Computed values

r2SCAN gives a defect pair of Hf-site La and Hf-site Ca in m-HfO$_{2}$ (remark: the host may rearrange around Ca_Hf–La_Hf(-1)) a transition level above valence band (-1/-3) of 0.98 eV. DD-RSH-CAM gives Se-site Cl in ullmannite-type BiIrSe (remark: further charges may be stable) a transition level above valence band (+1/0) of 1.01 eV and a transition level below conduction band (+1/0) of 0.00 eV.